First-principles data

Formula & System & Theory & Remark & Tantalum 4f7/2 electron binding energy below the Fermi level after calibration against a single experimental peak [eV] \\
\hline
clean, distorted cubic TaN(100) surface & surface Ta atom (bonded to 5 N, and to Si of the adsorbate; 0.5 Å below the adsorbate-free surface's top heavy atom; one of 2 alike) beside reacted Si2H6 (split into 2 × SiH3 (on Ta)), coverage 0.65 per nm² & RPBE ΔSCF on r²SCAN+rVV10 geometries & its lab check passed, but had no case like this; the thin slab distorts; the surface is metastable, as it has a lower form; the slab is probably too thin, so it may be 0.4 eV off; its calibration, in a metal, may not carry over; other products may be lower & 23.46 \\